## a single Mn adatom on Ag(111)
r²SCAN+rVV10 results
distance to the closest Ag atom at the transition state for the easiest surface hop: 2.60 Å
adatom height at the transition state of the easiest hop, relative to the clean surface's outermost atom: 2.02 Å
Bader charge at the saddle point for the most favorable hop: 0.55 e
abs(μ$_{spin}$) on the adatom (Hirshfeld, easiest-hop saddle): 5.04 Bohr magnetons